Calculated properties

At the optB88-vdW level, the Zn-Sn-Bi compound ZnSnBi2 (Pmmn) shows an electronic DOS in a window of about ±0.2 eV centered on the Fermi energy of 0.486 states/eV per atom. At the DFT-PBEsol level, Fe2CoSn (F-43m) shows an electronic DOS in a window of about ±0.2 eV centered on the Fermi energy of 0.705 states/eV per atom, an average band velocity magnitude at EF of 3.324 10⁵ m/s, a DOS spin polarization near EF of -26.77 % and a max. atomic spin moment ms of 2.746 μB.